{"formula": "Pd3Nb6S17Br", "sg": "No. 8", "xc": "rVV10", "DOS within ~0.4 eV of EF [states/eV per atom]": 0.199}
{"formula": "ZrSnSe4", "sg": "C2/m", "case": "sheet, 1 layer", "xc": "HSE06+D3(BJ)", "remark": "doubtful: it includes the strain energy of another functional's geometry", "ΔEf [eV/atom]": -0.8}
{"formula": "Mn-Ir compound Mn3Ir", "sg": "No. 221", "case": "neutral manganese vacancy, supercell of 32 atoms", "xc": "r²SCAN", "remark": "doubtful: the cells may differ in a second way, such as a distortion that only some of them made, so their differences needn't come from the stated change", "largest displacement of a host atom [Å]": 0.215}
{"formula": "Ni2AgSi", "case": "(110) film, about 8 Å thick (on the ordered crystal's own axes), with Au for the outermost Ag", "xc": "SOGGA", "work function Φ [eV]": 4.8}
{"formula": "Tl2RuCl2Br4(001)", "sg": "No. 12", "case": "11.6 Å slab", "xc": "PBEsol", "surface energy [J/m2]": 0.1}
{"formula": "Ba-Ag-Cu compound Ba2AgCu", "sg": "No. 160", "case": "(11-20) facet, 9.2 Å slab", "xc": "AM05", "surface energy [J/m2]": 0.7}
{"formula": "Na5WNO4", "sg": "Cmc21", "case": "Si substituting for N, 1 in 4", "xc": "r²SCAN", "net μ_spin per cell [Bohr magnetons]": 1, "largest local spin magnetic moment μ_spin [Bohr magnetons]": 0.283}
{"formula": "titanium molybdenum cobalt silicide Ti3MoCo2Si3", "sg": "No. 38", "case": "(010) facet, 21.5 Å slab", "xc": "optPBE-vdW", "work function Φ [eV]": 4.2}
{"formula": "TaMo3C2N2(11-20)", "sg": "No. 187", "case": "7.2 Å slab", "xc": "TM", "remark": "doubtful: it includes the strain energy of another functional's geometry", "surface energy [J/m2]": 3.4}
{"formula": "ordered WSnTe1.5S2.5", "sg": "No. 1", "xc": "optB88-vdW", "remark": "doubtful: the cells may differ in a second way, such as a distortion that only some of them made, so their differences needn't come from the stated change", "atomic volume [Å^3/atom]": 26}
{"formula": "CsNaPH", "sg": "P3m1", "case": "Ge substituting for P, 11.1% Ge", "xc": "AM05", "net μ_spin per cell [Bohr magnetons]": 1, "largest local spin magnetic moment μ_spin [Bohr magnetons]": 0.546}
{"formula": "calcium zinc arsenide CaZnAs", "sg": "No. 12", "case": "(010) facet, 8.4 Å slab", "xc": "HSE12s", "electron affinity (EA) [eV]": 2.6}
{"formula": "silver(I) nitrate (AgNO3)", "sg": "No. 18", "case": "(001) facet, 15.3 Å slab", "xc": "HSE06", "ionization potential [eV]": 7.7}
{"formula": "ordered PtSe1.5S0.5", "sg": "No. 164", "xc": "rMS-RPBEl", "DOS within ~0.4 eV of EF [states/eV per atom]": 0.152}
{"formula": "Cu-In compound Cu5In", "sg": "No. 65", "case": "(100) facet, 5.7 Å slab", "xc": "HSE06", "work function Φ [eV]": 4.3}
{"formula": "scandium nickel gallium germanide Sc2Ni4GaGe3", "sg": "No. 115", "xc": "r²SCAN", "cell length a [Å]": 3.865, "c [Å]": 9.857}
{"formula": "Ge2SbSe3", "sg": "P-1", "case": "In substituting for Ge (3-fold site), 1 in 12", "xc": "vdW-DF", "DOS within ~0.4 eV of EF [states/eV per atom]": 0.244}
{"formula": "Rh-Ni-In compound Rh4NiIn5", "sg": "No. 123", "case": "lead atom occupying an indium lattice site (site 1 of 3), on 1 of 20 sublattice sites", "xc": "r²SCAN", "cell length a [Å]": 3.136, "c [Å]": 16.57, "average distance from the dopant site to its 8 nearest neighbors [Å]": 2.797, "lattice volume change on a per-atom basis [%]": 0.580}
{"formula": "MgNi2Al", "sg": "Fm-3m", "xc": "PBEsol", "DOS within ~0.2 eV of EF [states/eV per atom]": 0.559, "Fermi velocity averaged over the Fermi surface [10⁵ m/s]": 5.830}
{"formula": "Sc-Hf-Zr compound Sc2Hf2Zr", "sg": "No. 166", "xc": "MACE-MPA-0 (machine-learned potential)", "atomic volume [Å^3/atom]": 23}
{"formula": "ordered In0.75Ga0.25Te", "sg": "No. 166", "xc": "PET-MAD-S 1.6 (machine-learned potential)", "ΔEf [eV/atom]": -0.4}
{"formula": "rhombohedral barium bismuthate", "sg": "No. 148", "case": "strontium atom occupying a barium lattice site, on 1 of 6 sublattice sites", "xc": "PBEsol", "substitution energy [eV]": 0.2}
{"formula": "ordered Al0.5In1.5Cu", "sg": "No. 42", "xc": "LDA", "remark": "doubtful: it includes the strain energy of another functional's geometry", "energy of mixing ΔE_mix (reference states: Al2Cu and In2Cu, both in space group I4/mcm) [meV/atom]": 46.14}
{"formula": "Cd2ZnS2Se", "sg": "No. 8", "case": "neutral cadmium on the zinc site (site 1 of 2), supercell size: 24 atoms, reference: pure elements", "xc": "PBEsol", "remark": "doubtful: it relaxed to a cell whose proportions differ from the given one's by over 8%", "formation energy E_f [eV]": 0.3}
{"formula": "ordered LiBa0.5Ca0.5P", "sg": "No. 12", "xc": "PBEsol", "atomic volume [Å^3/atom]": 21}
{"formula": "Mg-Ti-Pt compound MgTi2Pt2", "sg": "No. 127", "case": "(101) facet, 9.6 Å slab", "xc": "HSE06", "remark": "doubtful: the cells may differ in a second way, such as a distortion that only some of them made, so their differences needn't come from the stated change", "DOS within ~0.2 eV of EF [states/eV per atom]": 0.602}
{"formula": "K2HF", "sg": "R-3m", "case": "(10-10) surface, 6.7 Å film", "xc": "LDA", "remark": "doubtful: it includes the strain energy of another functional's geometry", "surface energy [J/m2]": 0.5}
{"formula": "Ti-Nb-Mo-Al compound TiNb2Mo4Al", "sg": "No. 166", "xc": "PBEsol", "lowest Γ-point phonon frequency excluding acoustic modes (imaginary reported as negative) [cm^-1]": 115.2}
{"formula": "ordered Mg0.5Cd0.5I2", "sg": "No. 10", "xc": "LDA", "remark": "without LO-TO splitting", "highest-frequency Γ mode without LO–TO splitting [cm^-1]": 249}
{"formula": "scandium bismuth sulfide Sc2BiS", "sg": "No. 166", "case": "(11-20) facet, 7.6 Å slab", "xc": "HSE06", "remark": "doubtful: it includes the strain energy of another functional's geometry", "surface energy [J/m2]": 0.8}
{"formula": "Co4Pd", "sg": "R-3m", "xc": "PBEsol", "atomic volume [Å^3/atom]": 11}
{"formula": "magnesium zinc oxide Mg2ZnO3", "sg": "No. 129", "case": "(001) facet, 12.7 Å slab", "xc": "HSE06+BSE", "binding energy E_bind of the lowest momentum-direct exciton [eV]": 0.772, "EX (lowest bright state) [eV]": 3.454}